First-principles data

* O interstitial near the amorphous HfO2/amorphous InGa3Zn2O8 interface, 0.7 Å into the amorphous HfO2 from interface 1, bonded to 2 O at charge +2, bonded to 2 Hf + 2 Zn at charge -2: DFT-HSE06 (remark: one site in one model; includes a wider rearrangement of the stack; not converged with the cell's size; this method missed its lab check) (+1/0) charge transition level above the a-InGa3Zn2O8 VBM 1.31 eV, (+1/0) charge transition level below the CBM of amorphous InGa3Zn2O8 1.55 eV, (+1/0) charge transition level above the a-HfO2 VBM 0.76 eV, (+1/0) charge transition level below the CBM of amorphous HfO2 4.80 eV, (0/-2) charge transition level above the a-InGa3Zn2O8 VBM 1.97 eV, (0/-2) charge transition level below the CBM of amorphous InGa3Zn2O8 0.89 eV